Simulation summary

Q: What does r2SCAN+U give for the cobalt scandium actinium oxide CoScAc2O6 (Fm-3m)?
A: The net spin moment is 0.00 μB per atom.

Q: What does r2SCAN+rVV10 give for TiSnS3 (P21/m)?
A: The net spin moment is 0.00 μB per atom.

Task: estimate the r2SCAN+U result for Rb4Mn3F11 (P4/mmm) (remark: the magnetic order is undecided).
Answer: net spin moment 0.23 μB per atom

Task: estimate the r2SCAN result for the gadolinium silver silicide GdAg4Si2 (Cmmm).
Answer: net spin moment 0.00 μB per atom

Q: What does r2SCAN+D4 give for changchengite (BiIrS)?
A: The net spin moment is 0.00 μB per atom.

Task: estimate the r2SCAN result for NiAsP (P213).
Answer: net spin moment 0.00 μB per atom

Q: What does vdW-DF-cx give for PoSe2 (P-3m1)?
A: The net spin moment is 0.00 μB per atom.

Task: estimate the r2SCAN+U result for the sodium vanadium molybdenum chloride NaVMoCl6 (R3) (remark: the magnetic order is undecided).
Answer: net spin moment 0.00 μB per atom

Q: What does r2SCAN+D4 give for (POCl3)(P4O9) (R3m)?
A: The net spin moment is 0.00 μB per atom.

Task: estimate the PBE result for CeCo4B4-type LuRh4B4.
Answer: net spin moment 0.00 μB per atom

Q: What does r2SCAN give for the sodium titanium oxide Na4Ti3O6 (R-3m) (remark: the magnetic order is undecided)?
A: The net spin moment is 0.08 μB per atom.

Task: estimate the r2SCAN result for mercuric selenide (HgSe) (I4/m).
Answer: net spin moment 0.00 μB per atom

Task: estimate the r2SCAN+rVV10 result for the cesium vanadium arsenide Cs2VAs2 (Ibam) (remark: the magnetic order is undecided).
Answer: net spin moment 0.00 μB per atom

Q: What does PBE give for the barium vanadium nickel arsenide BaVNiAs2 (P4/nmm)?
A: The net spin moment is 0.00 μB per atom.

Task: estimate the PBE result for Hf(CN2)2 (P42/mnm).
Answer: net spin moment 0.00 μB per atom

Q: What does r2SCAN give for TaRuPt (I4mm)?
A: The net spin moment is 0.26 μB per atom.

Task: estimate the r2SCAN+rVV10 result for Rb3As2I9 (P-3m1).
Answer: net spin moment 0.00 μB per atom

Q: What does r2SCAN give for the potassium bismuth hafnium sulfide KBiHfS4 (Pmma)?
A: The net spin moment is 0.00 μB per atom.

Task: estimate the PBE result for ordered Cs0.5Rb0.5Au (Pmmn).
Answer: net spin moment 0.00 μB per atom

Q: What does PBE give for the strontium lutetium nickel silicide SrLuNi3Si5 (Ima2)?
A: The net spin moment is 0.00 μB per atom.

Q: What does r2SCAN give for Au2CdSn7 (R3m)?
A: The net spin moment is 0.00 μB per atom.

Task: estimate the r2SCAN+U result for the iron platinum fluoride FePtF6 (R-3) (remark: the magnetic order is undecided).
Answer: net spin moment 0.50 μB per atom

Task: estimate the r2SCANh result for the lithium copper selenide Li5CuSe3 (P3m1).
Answer: net spin moment 0.00 μB per atom

Q: What does HSEsol give for the cesium potassium zinc arsenide CsK2Zn3As3 (P-6m2)?
A: The net spin moment is 0.00 μB per atom.